Calculated properties

## zirconium platinum silicide (Zr$_2$PtSi$_2$) [Immm], (100) face, film thickness 7.6 Å
PET-MAD-S 1.6 (machine-learned potential) results
γ$_{surf}$: 2.4 J m⁻²

## BiSF (11$\bar{2}$0) surface [P6$_3$mc], film thickness 6.0 Å
N12 results
remark: doubtful: it includes the strain energy of another functional's geometry
γ$_{surf}$: 0.4 J m⁻²

## Co-Pt-Ni compound Co$_2$PtNi$_8$ [C2/m], (100) face, film thickness 6.1 Å
DFT (r2SCAN) results
γ$_{surf}$: 2.7 J m⁻²

## Cr-Pd-Ni compound Cr$_2$Pd$_6$Ni [Fmmm], (010) face, film thickness 11.1 Å
hybrid DFT (HSE06) results
remark: not the ground state; doubtful: it includes the strain energy of another functional's geometry
γ$_{surf}$: 1.2 J m⁻²

## Mg-Zr compound MgZr$_3$ [R$\bar{3}$m], (11$\bar{2}$0) face, film thickness 12.7 Å
DFT (PBEsol) results
γ$_{surf}$: 1.6 J m⁻²

## indium tin telluride (In$_4$SnTe$_5$) [I4/mmm], (100) face, film thickness 8.8 Å
r²SCAN+SOC results
remark: doubtful: it includes the strain energy of another functional's geometry
γ$_{surf}$: 0.2 J m⁻²

## wolframite-type NiMoO$_4$ (001) surface, film thickness 9.7 Å
BEEF-vdW results
remark: not the ground state; doubtful: it includes the strain energy of another functional's geometry
γ$_{surf}$: 0.8 J m⁻²

## Mg$_2$Cd$_2$S$_3$Te (11$\bar{2}$0) surface [R3m], film thickness 10.5 Å
DFT (PBEsol) results
γ$_{surf}$: 0.4 J m⁻²

## Ga$_3$As$_2$Sb (110) surface [Cmc2$_1$], film thickness 4.0 Å
PET-OMat-S (machine-learned potential) results
γ$_{surf}$: 0.4 J m⁻²

## Nb-Bi compound Nb$_5$Bi [Cmmm], (100) face, film thickness 4.6 Å
r²SCAN+SOC results
remark: doubtful: it includes the strain energy of another functional's geometry
γ$_{surf}$: 1.7 J m⁻²

## Mg-Pd-Au compound MgPdAu$_6$ [I4/mmm], (100) face, film thickness 4.0 Å
hybrid DFT (HSE06) results
remark: doubtful: it includes the strain energy of another functional's geometry
γ$_{surf}$: 1.1 J m⁻²

## Sr-Al compound SrAl$_2$ [P6/mmm], (11$\bar{2}$0) face, film thickness 9.3 Å
DFT (PBEsol) results
remark: doubtful: the reference from which the result counts may be unsound
γ$_{surf}$: 1.1 J m⁻²